Computed values

Crystal & Space group & Theory & Volume [Å³/atom] \\
\hline
Tl$_4$Al$_4$P$_4$SbAs$_3$ & P3m1 & PET-MAD-S 1.6 (machine-learned potential) & 26 \\